Compound  Symmetry  System  Theory  Remark  Result  expt.
h-MgO  -  at 16 GPa  GGA-PBEsol  -  cell length a 3.375 Å; lattice parameter c 4.067 Å; calculated density 3.337 g/cm^3; mean nearest-neighbour distance 1.948 Å; shortest bond length from O to its first coordination sphere 1.948 Å; maximum first-shell O–neighbour separation r_max 2.033 Å  MgO (rock salt, Fm-3m) at ambient pressure: density = 3.579 g/cm³ (293 K, bulk density)
K2Te  Fm-3m  -  LDA  -  electron band mass 0.28 mₑ  -
FePtPdNi  P2/m  +3% uniaxial strain along [100]  GGA-PBEsol  -  cell length a 4.645 Å; lattice constant b 2.660 Å; lattice parameter c 4.531 Å; calculated density 13.02 g/cm^3; mean nearest-neighbour distance 2.627 Å; shortest bond length from Ni to its first coordination sphere 2.627 Å  -
double perovskite Ba2MgWO6  -  -3% uniaxial strain along [001]  PBE0@PBE  -  calculated band-gap energy 5.19 eV  -
CoFeB  Ima2  -0.8% biaxial strain in the (001) plane  MACE-MPA-0 (machine-learned potential)  -  strain energy Es 1.735 meV atom⁻¹; mean in-plane stress σ∥ (positive = tensile) -4.008 GPa  -
SbB2As3  P-6m2  -1% biaxial strain in the (0001) plane  PBE+D3(BJ)  -  strain energy Es 3.781 meV atom⁻¹; mean in-plane stress σ∥ (positive = tensile) -2.278 GPa  -
InGaPI  P4mm  -  SCAN  -  DOS within ~0.2 eV of EF 0.416 states/eV per atom; average Fermi velocity 6.656 10⁵ m/s  -
Li2IrGa  F-43m  -  optB88-vdW  -  frequency of the lowest Γ-point optical mode (negative values denote imaginary frequencies) 169.2 1/cm  -
BaCr4O9  P-6c2  -  PBE+U  -  V/N 15.4 A^3/atom  -
VNiSi  F-43m  -  PET-OMat-S (machine-learned potential)  -  V/N 13.6 A^3/atom  -
vacancy-ordered double perovskite Cs2SnBr6  Fm-3m  -  r²SCAN  -  calculated band-gap energy 1.72 eV  -
TiPtS4  P2/m  on the lattice of ZrPtS4  GGA-PBE  doubtful: the gap is so narrow that the bands may be inverted  reciprocal of the direction-averaged inverse hole effective mass 0.586 mₑ  -